Simulation summary

r2SCAN shifted to the HSE06 gap + SOC predicts that BiFO4S (space group Pnma) has a static index of refraction (electronic only) of 1.84, an electronic dielectric constant of 3.38, an optical constant n at 589 nm of 1.88, a double refraction at long wavelengths of 0.016, an optical birefringence at 589 nm of 0.022 and an Abbe coefficient of 27.